## TiW2N3 in Cm
PBEsol+DMFT results
calculated Eg: 0.0 eV

## Ge2Sn5Si in Cmm2, +3% biaxial strain in the (001) plane, other dimensions held
HSE06 results
calculated Eg: 0.0 eV